Formula; System; Theory; Remark; Leaving-group distance d(Sc–O_lg) at the attacked Sc [Å]; d(Sc–O) between the attacked atom and the O from the molecule [Å]; Internuclear distance r from the transferred H to the O of the attacking molecule [Å]; r(leaving O···transferred H) [Å]
glassy Sc₂O₃; reaction Sc-O + H2O → Sc-OH + H-O of one molecule with one Sc-O bond, FS of the reaction at a single 2.02 Å bond chosen for low ETS, 6 O around the attacked Sc and 3 Sc around the leaving O, its other bonds at 98° and 123° to this one; r2SCAN+rVV10; "a learned potential made the glass; other bonds change too; the attacked bond doesn't fully break"; 2.22; 2.18; 2.01; 0.99